Computed values

We ran r²SCAN on RuVP2 (#26) and found that its bulk modulus is 178 GPa.